When Cd2Sn2As3P in C2 is calculated with r²SCAN+rVV10, the root-mean-square displacement of arsenic atoms along a at 298 K is 0.113 Å, the RMS atomic displacement (As, b axis, 298 K) is 0.109 Å, the rms thermal displacement of As atoms parallel to c at 298 K is 0.108 Å, the root-mean-square displacement of phosphorus atoms along a at 298 K is 0.103 Å, the RMS atomic displacement (P, b axis, 298 K) is 0.107 Å and the rms thermal displacement of P atoms parallel to c at 298 K is 0.107 Å.
We ran r²SCAN+rVV10 on Ba3Cu2Zn2As4 in P-3m1 and found that its rms thermal displacement of Ba atoms parallel to c at 298 K is 0.094 Å, its Ba RMS displacement ⊥ c at 298 K is 0.094 Å, its rms thermal displacement of Cu atoms parallel to c at 298 K is 0.102 Å, its Cu RMS displacement ⊥ c at 298 K is 0.098 Å, its rms thermal displacement of Zn atoms parallel to c at 298 K is 0.103 Å and its Zn RMS displacement ⊥ c at 298 K is 0.109 Å.
When NaH2PO4·2H2O in P212121 is calculated with DFT (r2SCAN), the root-mean-square displacement of phosphorus atoms along a at 298 K is 0.123 Å, the RMS atomic displacement (P, b axis, 298 K) is 0.111 Å, the rms thermal displacement of P atoms parallel to c at 298 K is 0.099 Å, the root-mean-square displacement of oxygen atoms along a at 298 K is 0.156 Å, the RMS atomic displacement (O, b axis, 298 K) is 0.145 Å and the rms thermal displacement of O atoms parallel to c at 298 K is 0.135 Å.
When TlHg5Cl11 in C2/m is calculated with r²SCAN+rVV10, the root-mean-square displacement of chlorine atoms along a at 298 K is 0.178 Å, the RMS atomic displacement (Cl, b axis, 298 K) is 0.181 Å and the rms thermal displacement of Cl atoms parallel to c at 298 K is 0.159 Å.
We ran DFT (r2SCAN) on BaMg(SO4)2 in R-3 and found that its rms thermal displacement of O atoms parallel to c at 298 K is 0.109 Å and its O RMS displacement ⊥ c at 298 K is 0.097 Å.
When KSmPdO3 in C2/m is calculated with DFT (r2SCAN), the root-mean-square displacement of potassium atoms along a at 298 K is 0.101 Å, the RMS atomic displacement (K, b axis, 298 K) is 0.125 Å, the rms thermal displacement of K atoms parallel to c at 298 K is 0.106 Å, the root-mean-square displacement of samarium atoms along a at 298 K is 0.062 Å, the RMS atomic displacement (Sm, b axis, 298 K) is 0.072 Å and the rms thermal displacement of Sm atoms parallel to c at 298 K is 0.092 Å.
When Na2Zn(PO4)(OH) in P21/c is calculated with DFT (r2SCAN), the root-mean-square displacement of hydrogen atoms along a at 298 K is 0.170 Å, the RMS atomic displacement (H, b axis, 298 K) is 0.140 Å, the rms thermal displacement of H atoms parallel to c at 298 K is 0.149 Å, the root-mean-square displacement of phosphorus atoms along a at 298 K is 0.088 Å, the RMS atomic displacement (P, b axis, 298 K) is 0.086 Å and the rms thermal displacement of P atoms parallel to c at 298 K is 0.092 Å.
When ScCrN2 in R-3m is calculated with DFT (r2SCAN), the rms thermal displacement of Sc atoms parallel to c at 298 K is 0.058 Å, the Sc RMS displacement ⊥ c at 298 K is 0.051 Å, the rms thermal displacement of Cr atoms parallel to c at 298 K is 0.050 Å, the Cr RMS displacement ⊥ c at 298 K is 0.054 Å, the rms thermal displacement of N atoms parallel to c at 298 K is 0.058 Å and the N RMS displacement ⊥ c at 298 K is 0.057 Å.
We ran r²SCAN+U on MgCo2SbO6 in R3 and found that its rms thermal displacement of O atoms parallel to c at 298 K is 0.073 Å and its O RMS displacement ⊥ c at 298 K is 0.067 Å.
We ran r²SCAN+U on Ga2AlCrO6 in R3 and found that its rms thermal displacement of O atoms parallel to c at 298 K is 0.066 Å and its O RMS displacement ⊥ c at 298 K is 0.061 Å.
When alpha-PbAlO(BO3) is calculated with DFT (r2SCAN), the root-mean-square displacement of lead atoms along a at 298 K is 0.087 Å, the RMS atomic displacement (Pb, b axis, 298 K) is 0.084 Å, the rms thermal displacement of Pb atoms parallel to c at 298 K is 0.069 Å, the root-mean-square displacement of aluminum atoms along a at 298 K is 0.079 Å, the RMS atomic displacement (Al, b axis, 298 K) is 0.060 Å and the rms thermal displacement of Al atoms parallel to c at 298 K is 0.070 Å.
When NiZrTeO6 in P-31c is calculated with r²SCAN+U, the rms thermal displacement of O atoms parallel to c at 298 K is 0.080 Å and the O RMS displacement ⊥ c at 298 K is 0.078 Å.
We ran DFT (r2SCAN) on ussingite (Na2AlSi3O8(OH)) and found that its root-mean-square displacement of oxygen atoms along a at 298 K is 0.107 Å, its RMS atomic displacement (O, b axis, 298 K) is 0.107 Å and its rms thermal displacement of O atoms parallel to c at 298 K is 0.104 Å.
We ran r²SCAN+rVV10 on Cd4TeS3 in R3m and found that its rms thermal displacement of Cd atoms parallel to c at 298 K is 0.145 Å, its Cd RMS displacement ⊥ c at 298 K is 0.151 Å, its rms thermal displacement of Te atoms parallel to c at 298 K is 0.136 Å, its Te RMS displacement ⊥ c at 298 K is 0.155 Å, its rms thermal displacement of S atoms parallel to c at 298 K is 0.128 Å and its S RMS displacement ⊥ c at 298 K is 0.126 Å.
When CaAuIn2 in Cmcm is calculated with DFT (r2SCAN), the root-mean-square displacement of calcium atoms along a at 298 K is 0.107 Å, the RMS atomic displacement (Ca, b axis, 298 K) is 0.103 Å, the rms thermal displacement of Ca atoms parallel to c at 298 K is 0.125 Å, the root-mean-square displacement of gold atoms along a at 298 K is 0.095 Å, the RMS atomic displacement (Au, b axis, 298 K) is 0.106 Å and the rms thermal displacement of Au atoms parallel to c at 298 K is 0.109 Å.
We ran DFT (r2SCAN) on Na2HPO4·H2O in P-1 and found that its root-mean-square displacement of phosphorus atoms along a at 298 K is 0.094 Å, its RMS atomic displacement (P, b axis, 298 K) is 0.096 Å, its rms thermal displacement of P atoms parallel to c at 298 K is 0.097 Å, its root-mean-square displacement of oxygen atoms along a at 298 K is 0.124 Å, its RMS atomic displacement (O, b axis, 298 K) is 0.122 Å and its rms thermal displacement of O atoms parallel to c at 298 K is 0.127 Å.
When Ba3YScS6 in R-3c is calculated with r²SCAN+rVV10, the rms thermal displacement of Ba atoms parallel to c at 298 K is 0.097 Å, the Ba RMS displacement ⊥ c at 298 K is 0.094 Å, the rms thermal displacement of Y atoms parallel to c at 298 K is 0.073 Å, the Y RMS displacement ⊥ c at 298 K is 0.088 Å, the rms thermal displacement of Sc atoms parallel to c at 298 K is 0.076 Å and the Sc RMS displacement ⊥ c at 298 K is 0.087 Å.
We ran DFT (r2SCAN) on BaSrCu2Se2F2 in P4mm and found that its rms thermal displacement of Ba atoms parallel to c at 298 K is 0.103 Å, its Ba RMS displacement ⊥ c at 298 K is 0.091 Å, its rms thermal displacement of Sr atoms parallel to c at 298 K is 0.103 Å, its Sr RMS displacement ⊥ c at 298 K is 0.096 Å, its rms thermal displacement of Cu atoms parallel to c at 298 K is 0.135 Å and its Cu RMS displacement ⊥ c at 298 K is 0.194 Å.
We ran r²SCAN+rVV10 on Sr2SiSe2S2 in P21/m and found that its root-mean-square displacement of strontium atoms along a at 298 K is 0.114 Å, its RMS atomic displacement (Sr, b axis, 298 K) is 0.134 Å, its rms thermal displacement of Sr atoms parallel to c at 298 K is 0.098 Å, its root-mean-square displacement of silicon atoms along a at 298 K is 0.093 Å, its RMS atomic displacement (Si, b axis, 298 K) is 0.096 Å and its rms thermal displacement of Si atoms parallel to c at 298 K is 0.096 Å.
We ran r²SCAN+U on YCrW2O8 in P2/c and found that its root-mean-square displacement of yttrium atoms along a at 298 K is 0.076 Å, its RMS atomic displacement (Y, b axis, 298 K) is 0.071 Å, its rms thermal displacement of Y atoms parallel to c at 298 K is 0.075 Å, its root-mean-square displacement of chromium atoms along a at 298 K is 0.061 Å, its RMS atomic displacement (Cr, b axis, 298 K) is 0.067 Å and its rms thermal displacement of Cr atoms parallel to c at 298 K is 0.064 Å.
We ran DFT (r2SCAN) on Sr2ZnO3 in Pnma and found that its root-mean-square displacement of strontium atoms along a at 298 K is 0.082 Å, its RMS atomic displacement (Sr, b axis, 298 K) is 0.073 Å, its rms thermal displacement of Sr atoms parallel to c at 298 K is 0.080 Å, its root-mean-square displacement of zinc atoms along a at 298 K is 0.074 Å, its RMS atomic displacement (Zn, b axis, 298 K) is 0.079 Å and its rms thermal displacement of Zn atoms parallel to c at 298 K is 0.083 Å.
We ran r²SCAN+rVV10 on CdI2-type tin diselenide and found that its rms thermal displacement of Sn atoms parallel to c at 298 K is 0.161 Å, its Sn RMS displacement ⊥ c at 298 K is 0.089 Å, its rms thermal displacement of Se atoms parallel to c at 298 K is 0.139 Å and its Se RMS displacement ⊥ c at 298 K is 0.104 Å.
When CaSe2O5 (calcium diselenite) in Pbcn is calculated with DFT (r2SCAN), the root-mean-square displacement of oxygen atoms along a at 298 K is 0.148 Å, the RMS atomic displacement (O, b axis, 298 K) is 0.124 Å and the rms thermal displacement of O atoms parallel to c at 298 K is 0.165 Å.
When SrCo3(P2O7)2 in P21/c is calculated with r²SCAN+U, the root-mean-square displacement of strontium atoms along a at 298 K is 0.081 Å, the RMS atomic displacement (Sr, b axis, 298 K) is 0.104 Å, the rms thermal displacement of Sr atoms parallel to c at 298 K is 0.084 Å, the root-mean-square displacement of cobalt atoms along a at 298 K is 0.078 Å, the RMS atomic displacement (Co, b axis, 298 K) is 0.078 Å and the rms thermal displacement of Co atoms parallel to c at 298 K is 0.073 Å.